According to r2SCAN, HoErO2(CN2) in P3m1 has a V/N of 13.5 Å³/atom.